Calculated properties

LaMgGeBr [R3̄m]
functional: r²SCAN+rVV10
conduction-band effective mass: 0.61 m0

Nb2Mn4Si5 [Ibam]
functional: r2SCAN
incompressibility: 155 GPa

Sc8FeAg2 [C2/m]
functional: r2SCAN
cell volume per atom: 21.2 Å^3/atom

ordered Mg₀.₅Zn₀.₅Te [Pna2₁]
functional: r²SCAN+rVV10
magnitude of e²qQ/h at the Zn site: 0.294 MHz
highest Zn NQR frequency: 0.083 MHz